Computed values

Crystal & System & Theory & Remark & Adsorption-induced change in the spin magnetic moment of the ferromagnetic slab [μB per molecule] \\
\hline
unmodified cobalt (0001) & ordered monolayer of the thiol C11H22S (R-SH → RS* + ½ H2, R = undec-10-enyl), 1-molecule cell, 4.76 molecules/nm² & rev-vdW-DF2 & not checked against measurements; uncertain by about 0.2 μB & -0.7 \\
unmodified nickel (111) & ordered monolayer of the phosphonic acid C12H27O3P (R-PO(OH)2 → RPO3H* + ½ H2, R = dodecyl), 1-molecule cell, 4.81 molecules/nm² & BEEF-vdW on rev-vdW-DF2 geometries & not checked against measurements; uncertain by about 0.2 μB & 0.2 \\